Relaxed structures from a DFT study of interstitial H at the Σ5 (210)[001] symmetric tilt grain boundary in rock-salt TiN

They can include metastable forms and reference structures, such as a clean host or a free molecule. Learned potentials proposed many of the starting structures, and made any amorphous part.

A periodic cell (HN64Ti64), relaxed in r2SCAN:
129
Lattice="0 8.4644 8.4644 8.4644 0 8.4644 8.4644 8.4644 0" pbc="T T T"
Ti 2.112 2.113 0.003
Ti 6.346 6.347 0
Ti 8.462 8.464 0.003
Ti 0.003 2.11 2.111
N 2.111 2.116 2.12
Ti 4.215 2.11 2.113
N 4.237 4.229 2.119
N 6.346 6.339 2.118
Ti 8.466 6.359 2.114
N 8.46 8.465 2.119
Ti 10.576 8.463 2.117
N 4.237 2.116 4.232
N 2.111 4.228 4.231
Ti 4.215 4.235 4.238
Ti 2.111 6.346 4.235
N 8.461 6.338 4.233
Ti 10.579 6.348 4.234
N 4.224 6.351 4.235
Ti 6.342 6.359 4.237
Ti 4.232 8.463 4.235
N 6.348 8.465 4.232
Ti 8.464 8.469 4.237
N 10.577 8.463 4.234
Ti 12.693 8.461 4.233
Ti 6.34 10.574 4.239
N 8.459 10.581 4.231
Ti 10.571 10.575 4.237
Ti 8.467 12.699 4.24
N 6.274 4.301 4.305
N 6.346 2.115 6.342
N 8.461 4.229 6.342
N 2.113 6.346 6.349
N 10.578 6.346 6.35
N 4.23 8.463 6.349
Ti 6.345 8.463 6.348
N 8.462 8.463 6.35
N 12.694 8.462 6.35
Ti 4.231 10.577 6.348
N 6.348 10.58 6.347
Ti 8.464 10.576 6.344
N 10.578 10.578 6.349
N 8.46 12.693 6.347
Ti 10.577 12.696 6.349
Ti 8.462 14.809 6.349
Ti 8.465 2.11 6.364
N 4.224 4.232 6.355
Ti 6.341 4.235 6.363
Ti 10.58 4.23 6.352
Ti 4.227 6.349 6.352
Ti 8.461 6.347 6.351
Ti 12.693 6.348 6.351
N 6.345 6.352 6.355
Ti 2.116 8.46 6.352
Ti 10.58 8.461 6.351
Ti 14.81 8.461 6.352
Ti 12.693 10.578 6.352
N 8.46 2.116 8.469
N 6.347 4.229 8.469
Ti 8.464 4.232 8.472
N 10.578 4.23 8.466
Ti 12.692 4.231 8.464
Ti 2.116 6.349 8.463
N 4.23 6.346 8.466
Ti 6.345 6.345 8.468
N 8.461 6.346 8.466
Ti 10.579 6.348 8.464
N 12.694 6.347 8.466
N 2.113 8.463 8.466
Ti 4.227 8.46 8.464
N 6.344 8.457 8.46
Ti 8.462 8.462 8.465
N 10.578 8.463 8.466
Ti 12.693 8.461 8.464
N 14.81 8.462 8.466
N 4.225 10.577 8.461
Ti 6.342 10.575 8.452
N 8.461 10.579 8.474
Ti 10.579 10.579 8.464
N 12.694 10.579 8.466
Ti 14.807 10.576 8.472
N 6.346 12.694 8.473
Ti 8.466 12.698 8.451
N 10.583 12.696 8.461
Ti 12.695 12.696 8.466
N 8.463 14.816 8.461
N 6.273 10.508 10.511
N 8.534 12.765 10.511
Ti 6.341 4.234 10.577
N 8.458 4.227 10.586
Ti 10.57 4.234 10.578
N 6.348 6.344 10.584
Ti 8.465 6.34 10.579
N 10.578 6.346 10.582
Ti 12.692 6.348 10.582
Ti 6.342 8.45 10.578
N 4.224 8.457 10.581
N 8.461 8.47 10.582
Ti 10.579 8.459 10.582
N 12.694 8.463 10.582
Ti 14.807 8.469 10.578
Ti 8.438 10.601 10.605
N 10.57 10.58 10.583
Ti 12.701 10.575 10.578
N 14.814 10.582 10.586
Ti 6.369 12.672 10.605
Ti 10.591 12.7 10.577
N 12.697 12.692 10.584
N 10.583 14.816 10.581
Ti 12.695 14.81 10.581
H 7.404 11.636 11.64
N 8.459 6.344 12.696
Ti 8.465 8.45 12.701
N 6.346 8.47 12.697
N 10.583 8.457 12.699
Ti 6.369 10.602 12.676
Ti 10.593 10.574 12.702
N 12.696 10.581 12.695
Ti 8.438 12.671 12.675
N 10.57 12.693 12.697
Ti 12.701 12.698 12.702
N 14.814 12.691 12.694
N 12.694 14.811 12.698
Ti 14.807 14.804 12.701
N 8.534 10.508 12.769
N 8.463 8.457 14.819
N 10.583 10.577 14.819
N 12.694 12.694 14.814
Ti 14.807 12.698 14.808
N 14.81 14.811 14.814

A periodic cell (HN64Ti64), relaxed in r2SCAN:
129
Lattice="0 8.4644 8.4644 8.4644 0 8.4644 8.4644 8.4644 0" pbc="T T T"
Ti 6.342 6.329 0.012
Ti 2.109 0.004 2.114
N 2.111 2.115 2.113
Ti 4.241 2.106 2.137
Ti 2.121 4.213 2.125
N 4.243 4.224 2.13
Ti 4.239 6.339 2.135
N 6.354 6.335 2.13
Ti 8.472 6.337 2.138
Ti 6.367 8.455 2.126
N 8.463 8.467 2.115
Ti 8.424 10.617 2.293
N 4.241 2.107 4.244
N 2.126 4.224 4.246
Ti 4.24 4.226 4.244
N 6.356 4.221 4.245
Ti 8.475 4.224 4.249
Ti 2.132 6.339 4.242
N 4.241 6.337 4.245
Ti 6.351 6.338 4.244
N 8.471 6.338 4.244
Ti 4.238 8.448 4.243
Ti 8.473 8.445 4.244
N 6.355 8.453 4.247
N 10.586 8.457 4.24
Ti 10.597 10.571 4.244
Ti 6.344 10.569 4.252
N 8.469 10.573 4.287
Ti 8.474 12.699 4.254
Ti 4.25 10.569 6.348
Ti 8.476 10.568 6.34
Ti 8.473 14.793 6.346
N 6.359 2.102 6.364
N 4.241 4.221 6.36
Ti 6.363 4.217 6.365
N 8.477 4.219 6.363
N 2.126 6.335 6.358
Ti 4.241 6.338 6.354
N 6.357 6.337 6.36
Ti 8.475 6.333 6.357
N 10.59 6.341 6.357
Ti 2.121 8.456 6.37
N 4.243 8.452 6.358
Ti 6.365 8.455 6.368
N 8.472 8.45 6.364
Ti 10.58 8.461 6.365
N 12.702 8.453 6.357
N 6.361 10.569 6.364
N 10.593 10.57 6.364
Ti 12.71 10.568 6.358
Ti 6.362 12.683 6.365
N 8.474 12.682 6.365
Ti 10.585 12.68 6.368
N 8.444 2.132 8.449
Ti 2.293 10.617 8.428
Ti 8.425 16.754 8.43
N 6.36 4.219 8.48
N 10.594 4.23 8.473
Ti 8.47 4.278 8.473
N 4.24 6.338 8.475
Ti 6.352 6.334 8.477
N 8.473 6.349 8.477
Ti 10.594 6.333 8.477
N 12.703 6.34 8.475
Ti 4.242 8.447 8.475
N 6.361 8.45 8.476
Ti 8.477 8.441 8.48
N 14.812 8.448 8.473
N 2.11 8.467 8.467
N 10.591 8.451 8.475
Ti 12.709 8.453 8.477
N 4.285 10.574 8.473
Ti 6.337 10.566 8.479
N 8.474 10.568 8.478
Ti 10.604 10.567 8.481
N 12.692 10.57 8.476
Ti 14.762 10.572 8.475
Ti 4.25 12.698 8.477
N 6.361 12.682 8.477
Ti 8.475 12.705 8.479
N 10.592 12.683 8.476
Ti 12.711 12.686 8.478
N 8.47 14.76 8.473
Ti 10.6 14.802 8.476
H 9.051 1.537 9.049
N 8.47 4.231 10.598
N 6.353 6.341 10.593
Ti 8.473 6.334 10.596
N 10.59 6.339 10.593
N 4.237 8.457 10.59
Ti 6.363 8.46 10.584
N 8.471 8.452 10.595
Ti 10.579 8.462 10.583
N 12.703 8.453 10.593
N 6.36 10.571 10.596
Ti 8.477 10.566 10.607
N 10.591 10.571 10.595
Ti 12.709 10.569 10.595
N 14.812 10.573 10.598
Ti 6.365 12.68 10.59
N 8.473 12.682 10.596
Ti 10.58 12.682 10.584
N 12.701 12.689 10.593
Ti 14.821 12.687 10.593
N 10.586 14.806 10.589
Ti 12.7 14.807 10.596
N 8.471 6.34 12.706
N 6.353 8.454 12.705
Ti 8.473 8.451 12.713
N 10.589 8.453 12.707
Ti 6.355 10.568 12.714
N 8.473 10.57 12.697
Ti 10.591 10.569 12.713
N 12.703 10.571 12.707
N 10.589 12.689 12.705
Ti 12.702 12.694 12.705
N 14.817 12.69 12.713
Ti 10.592 14.807 12.703
N 12.703 14.804 12.706
Ti 14.812 14.805 12.706
Ti 12.7 16.916 12.704
N 8.47 8.448 14.816
Ti 8.47 10.571 14.768
N 10.595 10.573 14.816
Ti 10.588 12.688 14.825
N 12.71 12.69 14.82
Ti 12.702 14.805 14.815
N 14.817 14.798 14.821
Ti 14.822 16.917 14.824

A periodic cell (HN104Ti104), relaxed in r2SCAN with the first 24 atoms held:
209
Lattice="8.4644 0 0 0 9.4634 0 0 0 26.5286" pbc="T T T"
Ti 2.116 4.108 1.014
Ti 6.348 4.108 1.014
N 0 4.194 0.982
N 4.232 4.194 0.982
Ti 0 8.84 1.014
Ti 4.232 8.84 1.014
N 2.116 8.925 0.982
N 6.348 8.925 0.982
N 2.116 2.374 1.881
N 6.348 2.374 1.881
N 0 7.105 1.881
N 4.232 7.105 1.881
N 0 2.374 24.647
N 4.232 2.374 24.647
N 2.116 7.105 24.647
N 6.348 7.105 24.647
Ti 0 4.108 25.515
Ti 4.232 4.108 25.515
N 2.116 4.194 25.547
N 6.348 4.194 25.547
Ti 2.116 8.84 25.515
Ti 6.348 8.84 25.515
N 0 8.925 25.547
N 4.232 8.925 25.547
Ti 0 2.418 2.043
Ti 4.232 2.418 2.043
Ti 2.116 7.149 2.042
Ti 6.348 7.149 2.042
N 0 0.468 2.806
N 4.232 0.469 2.808
Ti 2.115 0.562 2.768
Ti 6.349 0.562 2.768
N 2.116 5.199 2.806
N 6.348 5.199 2.806
Ti -0.001 5.294 2.771
Ti 4.231 5.296 2.769
N -0.001 3.318 3.784
Ti 2.116 3.335 3.817
N 4.231 3.318 3.785
Ti 6.347 3.335 3.817
N 2.116 8.049 3.784
N 6.347 8.049 3.784
Ti 0 8.067 3.819
Ti 4.232 8.069 3.818
Ti -0.001 1.378 4.743
N 2.116 1.415 4.726
Ti 4.232 1.376 4.746
N 6.348 1.414 4.726
Ti 2.117 6.107 4.742
N 4.231 6.148 4.727
Ti 6.346 6.107 4.742
N 8.463 6.147 4.724
Ti -0.001 4.235 5.664
N 2.115 4.249 5.717
Ti 4.231 4.236 5.664
N 6.348 4.249 5.716
N 0 8.977 5.71
Ti 2.115 8.967 5.664
N 4.232 8.979 5.718
Ti 6.348 8.966 5.664
N 4.231 2.35 6.628
N 8.463 2.348 6.626
Ti 2.121 2.352 6.628
Ti 6.341 2.352 6.627
N 2.115 7.084 6.63
Ti 4.231 7.082 6.629
N 6.348 7.084 6.63
Ti 8.463 7.081 6.624
N 2.114 0.454 7.544
N 6.347 0.454 7.543
N 4.231 5.188 7.546
N 8.463 5.183 7.543
Ti 0 0.462 7.593
Ti 4.231 0.467 7.601
Ti 2.109 5.204 7.598
Ti 6.353 5.204 7.599
N 2.115 3.286 8.528
Ti 4.231 3.322 8.51
N 6.347 3.286 8.528
Ti 8.463 3.315 8.511
N 4.231 8.022 8.536
N 8.463 8.021 8.533
Ti 2.12 8.055 8.523
Ti 6.342 8.055 8.523
Ti 2.084 1.367 9.442
Ti 6.378 1.367 9.442
Ti 4.231 6.106 9.444
Ti 8.463 6.104 9.429
N 4.231 1.39 9.475
N 8.463 1.375 9.457
N 2.113 6.122 9.478
N 6.349 6.122 9.478
N 8.463 4.242 10.407
Ti 2.128 4.159 10.476
N 4.231 4.242 10.457
Ti 6.334 4.158 10.476
Ti 4.231 8.882 10.498
Ti 8.463 8.905 10.502
N 2.114 8.969 10.461
N 6.347 8.969 10.461
Ti 4.23 2.29 11.205
Ti 2.077 7.016 11.227
Ti 6.384 7.016 11.227
Ti 8.463 2.359 11.287
N 2.125 2.335 11.356
N 6.335 2.335 11.356
N 8.463 7.049 11.369
N 4.23 7.069 11.379
Ti 2.116 0.61 12.247
Ti 6.346 0.61 12.246
N 4.23 0.528 12.286
N 8.463 0.511 12.282
N 2.123 5.242 12.284
N 6.338 5.243 12.284
Ti 8.463 5.219 12.275
Ti 4.231 5.345 12.254
H 8.462 3.376 12.791
N 2.113 0.574 14.25
N 6.348 0.574 14.25
Ti 4.23 0.646 14.281
Ti 8.463 0.662 14.279
N 4.23 5.295 14.252
N 8.463 5.321 14.279
Ti 2.111 5.376 14.284
Ti 6.35 5.376 14.284
N 2.115 7.116 15.147
N 6.346 7.116 15.147
N 4.231 2.38 15.152
N 8.463 2.377 15.197
Ti 2.112 2.332 15.32
Ti 6.349 2.332 15.32
Ti 4.231 7.064 15.312
Ti 8.463 7.07 15.314
Ti 4.231 4.189 16.04
Ti 8.463 4.192 16.046
Ti 2.116 8.922 16.04
Ti 6.347 8.922 16.04
N 2.115 4.282 16.075
N 6.347 4.283 16.075
N 4.231 9.013 16.073
N 8.463 9.021 16.072
N 2.116 1.426 17.058
Ti 4.231 1.408 17.089
N 6.347 1.426 17.058
Ti 8.463 1.405 17.097
Ti 2.116 6.142 17.089
Ti 6.346 6.142 17.089
N 4.231 6.158 17.053
N 8.463 6.162 17.058
N -0.001 3.326 18.004
N 4.231 3.325 17.999
Ti 2.115 3.363 18.016
Ti 6.347 3.363 18.016
Ti -0.001 8.097 18.012
N 2.115 8.058 17.998
Ti 4.231 8.093 18.012
N 6.348 8.058 17.998
Ti 2.117 0.501 18.932
Ti 6.346 0.501 18.932
Ti -0.001 5.236 18.935
Ti 4.231 5.234 18.931
N 4.231 0.486 18.986
N 8.463 0.486 18.992
N 2.115 5.219 18.986
N 6.347 5.219 18.986
Ti -0.001 2.379 19.904
N 2.116 2.379 19.901
Ti 4.232 2.38 19.9
N 6.347 2.379 19.9
N -0.001 7.111 19.9
Ti 2.115 7.112 19.899
N 4.231 7.112 19.898
Ti 6.348 7.112 19.899
N 0 4.273 20.813
N 4.232 4.272 20.813
N 2.116 9.004 20.814
N 6.348 9.004 20.814
Ti 2.116 4.257 20.868
Ti 6.347 4.257 20.868
Ti -0.001 8.988 20.867
Ti 4.232 8.989 20.869
N -0.001 1.433 21.803
Ti 2.116 1.397 21.785
N 4.231 1.434 21.801
Ti 6.347 1.397 21.785
Ti -0.001 6.129 21.786
Ti 4.232 6.129 21.785
N 2.115 6.166 21.801
N 6.348 6.166 21.801
N 2.116 3.332 22.744
N 6.348 3.332 22.744
Ti 0 3.351 22.71
Ti 4.232 3.35 22.71
N -0.001 8.063 22.745
Ti 2.116 8.082 22.711
N 4.232 8.064 22.744
Ti 6.348 8.082 22.711
N 2.116 0.476 23.723
N 6.348 0.476 23.723
N 0 5.208 23.724
N 4.232 5.208 23.723
Ti -0.001 0.566 23.759
Ti 4.231 0.566 23.759
Ti 2.116 5.298 23.759
Ti 6.347 5.298 23.759
Ti 2.116 2.423 24.483
Ti 6.348 2.423 24.483
Ti 0 7.154 24.484
Ti 4.232 7.154 24.483

A periodic cell (HN104Ti104), relaxed in r2SCAN with the first 24 atoms held:
209
Lattice="8.4644 0 0 0 9.4634 0 0 0 26.5286" pbc="T T T"
Ti 2.116 4.108 1.014
Ti 6.348 4.108 1.014
N 0 4.194 0.982
N 4.232 4.194 0.982
Ti 0 8.84 1.014
Ti 4.232 8.84 1.014
N 2.116 8.925 0.982
N 6.348 8.925 0.982
N 2.116 2.374 1.881
N 6.348 2.374 1.881
N 0 7.105 1.881
N 4.232 7.105 1.881
N 0 2.374 24.647
N 4.232 2.374 24.647
N 2.116 7.105 24.647
N 6.348 7.105 24.647
Ti 0 4.108 25.515
Ti 4.232 4.108 25.515
N 2.116 4.194 25.547
N 6.348 4.194 25.547
Ti 2.116 8.84 25.515
Ti 6.348 8.84 25.515
N 0 8.925 25.547
N 4.232 8.925 25.547
Ti 0 2.422 2.046
Ti 4.232 2.422 2.046
Ti 2.115 7.153 2.046
Ti 6.349 7.153 2.046
N 0 0.473 2.805
N 4.232 0.472 2.807
Ti 2.117 0.566 2.77
Ti 6.347 0.566 2.77
N 2.117 5.205 2.806
N 6.348 5.205 2.806
Ti 0 5.298 2.772
Ti 4.232 5.296 2.768
N 0 3.326 3.785
Ti 2.118 3.343 3.819
N 4.232 3.328 3.789
Ti 6.347 3.343 3.819
Ti 0 8.076 3.817
N 2.116 8.057 3.785
Ti 4.232 8.073 3.817
N 6.349 8.056 3.785
Ti 0 1.389 4.745
N 2.116 1.427 4.727
Ti 4.232 1.387 4.743
N 6.348 1.426 4.727
Ti 2.119 6.116 4.75
Ti 6.345 6.116 4.75
N 0 6.159 4.728
N 4.232 6.16 4.73
Ti 0 4.243 5.659
N 2.117 4.264 5.718
Ti 4.233 4.256 5.659
N 6.348 4.264 5.718
N 0.001 8.994 5.714
Ti 2.114 8.981 5.661
N 4.233 8.998 5.712
Ti 6.351 8.98 5.661
N 0 2.367 6.63
Ti 2.119 2.374 6.622
N 4.232 2.371 6.629
Ti 6.346 2.375 6.622
Ti 0 7.1 6.626
N 2.115 7.098 6.628
Ti 4.232 7.114 6.629
N 6.349 7.098 6.628
N 2.114 0.475 7.54
N 6.349 0.475 7.54
N 0 5.202 7.543
Ti 0 0.489 7.591
Ti 4.232 0.478 7.602
Ti 2.115 5.222 7.606
N 4.232 5.208 7.566
Ti 6.35 5.223 7.606
Ti 0.001 3.34 8.518
N 2.114 3.31 8.531
Ti 4.232 3.324 8.533
N 6.351 3.31 8.531
N 0 8.039 8.523
N 4.232 8.028 8.525
Ti 2.123 8.07 8.513
Ti 6.341 8.07 8.513
Ti 2.11 1.392 9.438
Ti 6.354 1.391 9.439
Ti 0 6.117 9.444
Ti 4.232 6.128 9.44
N 0 1.41 9.475
N 4.232 1.429 9.473
N 2.116 6.139 9.477
N 6.348 6.139 9.477
N 2.116 8.991 10.446
Ti 4.233 9.021 10.384
N 6.348 8.991 10.447
Ti 2.126 4.174 10.497
Ti 6.339 4.173 10.496
N -0.001 4.255 10.451
N 4.232 4.264 10.451
Ti 0 8.915 10.475
Ti 0 2.313 11.22
Ti 4.232 2.326 11.236
Ti 2.037 7.042 11.214
Ti 6.427 7.042 11.215
N 2.113 2.354 11.377
N 6.351 2.354 11.377
N 0 7.093 11.385
N 4.232 7.145 11.476
Ti 2.115 0.615 12.248
Ti 6.349 0.615 12.248
N 0 0.537 12.279
N 4.232 0.491 12.274
Ti 0 5.337 12.253
N 2.118 5.272 12.284
Ti 4.232 5.284 12.284
N 6.345 5.273 12.284
H 4.232 7.718 12.34
N 2.114 0.542 14.246
N 6.35 0.542 14.246
Ti 0 0.623 14.278
Ti 4.232 0.615 14.275
N 4.232 5.247 14.254
N -0.001 5.261 14.251
Ti 2.11 5.35 14.282
Ti 6.354 5.35 14.282
N 0 2.355 15.152
N 4.232 2.354 15.16
N 2.114 7.086 15.152
N 6.35 7.086 15.152
Ti 2.121 2.31 15.312
Ti 6.343 2.31 15.312
Ti 0 7.039 15.311
Ti 4.232 7.04 15.307
Ti 0 4.163 16.042
Ti 4.233 4.167 16.048
Ti 2.116 8.896 16.035
Ti 6.349 8.896 16.035
N 2.115 4.255 16.077
N 6.349 4.255 16.077
N 0 8.988 16.071
N 4.232 8.986 16.073
Ti 0 1.385 17.086
N 2.117 1.402 17.052
Ti 4.232 1.382 17.084
N 6.348 1.402 17.052
N 0 6.136 17.053
Ti 2.119 6.116 17.087
N 4.232 6.135 17.055
Ti 6.345 6.116 17.087
N 0 3.303 17.997
Ti 2.115 3.339 18.016
N 4.232 3.301 18
Ti 6.35 3.339 18.016
N 2.116 8.035 17.995
N 6.349 8.035 17.995
Ti 0 8.073 18.012
Ti 4.232 8.071 18.012
Ti 2.117 0.483 18.93
Ti 6.347 0.483 18.93
Ti 0 5.215 18.93
Ti 4.232 5.216 18.932
N 0 0.469 18.984
N 4.232 0.468 18.985
N 2.116 5.2 18.985
N 6.348 5.2 18.985
Ti 0 2.364 19.898
N 2.116 2.363 19.899
Ti 4.232 2.364 19.9
N 6.348 2.363 19.899
N 0 7.096 19.898
Ti 2.115 7.096 19.899
N 4.232 7.096 19.898
Ti 6.349 7.096 19.899
N 0.001 4.259 20.812
N 4.233 4.258 20.813
N 2.117 8.99 20.812
N 6.349 8.99 20.812
Ti 2.116 4.244 20.867
Ti 6.348 4.244 20.867
Ti 0 8.976 20.866
Ti 4.232 8.975 20.868
N 0 1.423 21.801
Ti 2.116 1.386 21.783
N 4.232 1.423 21.801
Ti 6.348 1.386 21.783
Ti 0 6.118 21.783
Ti 4.232 6.118 21.783
N 2.116 6.155 21.801
N 6.348 6.155 21.801
Ti 0 3.343 22.71
N 2.116 3.324 22.744
Ti 4.232 3.343 22.71
N 6.348 3.324 22.744
N 0 8.056 22.744
Ti 2.116 8.074 22.71
N 4.232 8.056 22.744
Ti 6.348 8.074 22.71
N 2.116 0.472 23.722
N 6.348 0.472 23.722
N 0 5.204 23.722
N 4.232 5.204 23.722
Ti 0 0.564 23.76
Ti 4.232 0.564 23.759
Ti 2.116 5.295 23.759
Ti 6.348 5.295 23.759
Ti 2.116 2.42 24.484
Ti 6.348 2.42 24.484
Ti 0 7.152 24.484
Ti 4.232 7.151 24.484

A periodic cell (HN104Ti104), relaxed in r2SCAN with the first 24 atoms held:
209
Lattice="8.4644 0 0 0 9.4634 0 0 0 26.5286" pbc="T T T"
Ti 2.116 4.108 1.014
Ti 6.348 4.108 1.014
N 0 4.194 0.982
N 4.232 4.194 0.982
Ti 0 8.84 1.014
Ti 4.232 8.84 1.014
N 2.116 8.925 0.982
N 6.348 8.925 0.982
N 2.116 2.374 1.881
N 6.348 2.374 1.881
N 0 7.105 1.881
N 4.232 7.105 1.881
N 0 2.374 24.647
N 4.232 2.374 24.647
N 2.116 7.105 24.647
N 6.348 7.105 24.647
Ti 0 4.108 25.515
Ti 4.232 4.108 25.515
N 2.116 4.194 25.547
N 6.348 4.194 25.547
Ti 2.116 8.84 25.515
Ti 6.348 8.84 25.515
N 0 8.925 25.547
N 4.232 8.925 25.547
Ti 0 2.423 2.043
Ti 4.232 2.423 2.043
Ti 2.115 7.155 2.044
Ti 6.348 7.155 2.044
N -0.001 0.477 2.803
N 4.231 0.476 2.803
Ti 2.115 0.567 2.769
Ti 6.347 0.567 2.769
N 2.115 5.209 2.804
N 6.347 5.209 2.804
Ti 4.231 5.298 2.768
Ti 8.463 5.298 2.768
N 4.231 3.333 3.782
N 8.463 3.333 3.782
Ti 2.115 3.35 3.817
Ti 6.347 3.35 3.818
N 2.115 8.065 3.782
Ti 4.231 8.082 3.816
N 6.347 8.065 3.782
Ti 8.463 8.082 3.816
N 2.114 1.436 4.725
Ti 4.23 1.398 4.739
N 6.346 1.436 4.725
Ti 8.462 1.399 4.741
Ti 2.114 6.131 4.741
Ti 6.346 6.131 4.741
N 4.23 6.167 4.724
N 8.462 6.167 4.725
N 2.115 4.274 5.712
Ti 4.23 4.26 5.655
N 6.346 4.274 5.711
Ti 8.462 4.26 5.658
Ti 2.114 8.992 5.656
N 4.23 9.008 5.711
Ti 6.346 8.992 5.656
N 8.463 9.007 5.712
Ti 2.114 2.381 6.623
N 4.23 2.384 6.628
Ti 6.345 2.381 6.624
N 8.462 2.382 6.627
N 2.113 7.114 6.624
Ti 4.229 7.117 6.621
N 6.346 7.114 6.624
Ti 8.462 7.115 6.622
N 2.113 0.491 7.538
N 6.345 0.491 7.538
N 4.229 5.221 7.536
N 8.461 5.221 7.537
Ti 4.229 0.504 7.594
Ti 8.461 0.504 7.594
Ti 2.114 5.236 7.59
Ti 6.345 5.236 7.59
N 2.111 3.327 8.525
N 6.346 3.327 8.525
Ti 4.229 3.367 8.519
Ti 8.461 3.366 8.514
Ti 2.111 8.098 8.506
N 4.229 8.063 8.52
Ti 6.347 8.098 8.506
N 8.461 8.061 8.523
Ti 2.115 1.413 9.436
Ti 6.342 1.413 9.436
Ti 8.46 6.15 9.426
Ti 4.228 6.156 9.421
N 4.229 1.434 9.469
N 8.461 1.43 9.471
N 2.111 6.163 9.465
N 6.346 6.163 9.465
N 4.228 4.294 10.441
N 8.46 4.283 10.443
N 2.111 9.02 10.446
N 6.345 9.02 10.446
Ti 2.106 4.191 10.482
Ti 6.351 4.191 10.482
Ti 4.228 8.935 10.475
Ti 8.461 8.928 10.482
Ti 4.228 2.337 11.219
Ti 8.46 2.332 11.213
Ti 2.109 7.074 11.204
Ti 6.347 7.074 11.204
N 2.11 2.384 11.373
N 6.346 2.383 11.373
N 4.228 7.13 11.357
N 8.46 7.118 11.363
Ti 2.112 0.647 12.245
Ti 6.343 0.647 12.245
Ti 4.228 5.389 12.172
Ti 8.46 5.378 12.217
N 4.228 0.564 12.274
N 8.46 0.563 12.277
N 2.115 5.308 12.272
N 6.341 5.309 12.272
H 4.226 4.066 14.03
N 2.112 0.533 14.245
N 6.344 0.533 14.245
N 4.228 5.092 14.221
N 8.46 5.232 14.238
Ti 4.228 0.626 14.273
Ti 8.46 0.613 14.277
Ti 2.023 5.334 14.267
Ti 6.432 5.334 14.267
N 2.116 7.061 15.137
N 6.34 7.061 15.137
N 8.461 2.34 15.164
N 4.229 2.358 15.164
Ti 2.108 2.297 15.325
Ti 6.349 2.297 15.326
Ti 4.229 7.01 15.309
Ti 8.46 7.032 15.312
Ti 2.114 8.871 16.022
Ti 6.344 8.871 16.022
Ti 8.461 4.149 16.065
N 2.111 4.239 16.081
N 6.346 4.24 16.081
N 4.228 8.951 16.053
N 8.461 8.973 16.07
Ti 4.229 4.148 16.189
N 2.113 1.382 17.059
Ti 4.229 1.36 17.086
N 6.345 1.382 17.059
Ti 8.461 1.361 17.088
Ti 2.119 6.093 17.083
N 4.229 6.115 17.058
Ti 6.338 6.094 17.083
N 8.461 6.124 17.056
Ti 2.098 3.321 18.034
N 4.229 3.271 18.032
Ti 6.361 3.321 18.034
N 8.462 3.285 18.007
N 2.112 8.019 17.991
Ti 4.229 8.041 18.007
N 6.346 8.019 17.991
Ti 8.462 8.058 18.014
Ti 2.117 0.466 18.931
Ti 6.342 0.466 18.931
Ti 4.23 5.209 18.936
Ti 8.461 5.207 18.939
N 4.229 0.448 18.984
N 8.461 0.453 18.987
N 2.111 5.188 18.99
N 6.346 5.188 18.99
N 2.111 2.347 19.91
N 6.348 2.347 19.91
Ti 8.462 2.349 19.902
Ti 4.23 2.358 19.892
Ti 2.11 7.084 19.901
N 4.23 7.086 19.903
Ti 6.349 7.084 19.901
N 8.462 7.086 19.901
N 4.23 4.249 20.819
N 8.463 4.249 20.814
N 2.115 8.98 20.814
N 6.346 8.98 20.814
Ti 2.114 4.235 20.874
Ti 6.346 4.235 20.875
Ti 4.23 8.965 20.87
Ti 8.463 8.966 20.868
Ti 2.116 1.376 21.787
N 4.23 1.414 21.803
Ti 6.344 1.376 21.787
N 8.462 1.416 21.803
N 2.114 6.148 21.803
Ti 4.231 6.108 21.789
N 6.347 6.148 21.803
Ti 8.462 6.111 21.788
N 2.115 3.318 22.747
Ti 4.231 3.334 22.716
N 6.347 3.318 22.747
Ti 8.463 3.337 22.712
Ti 2.116 8.068 22.711
N 4.231 8.05 22.746
Ti 6.346 8.068 22.711
N 8.463 8.05 22.746
N 2.116 0.469 23.724
N 6.347 0.469 23.724
N 4.231 5.199 23.722
N 8.463 5.2 23.723
Ti 4.231 0.561 23.766
Ti 8.463 0.561 23.762
Ti 2.116 5.293 23.761
Ti 6.346 5.294 23.761
Ti 2.115 2.418 24.486
Ti 6.348 2.418 24.486
Ti -0.001 7.149 24.486
Ti 4.232 7.149 24.488
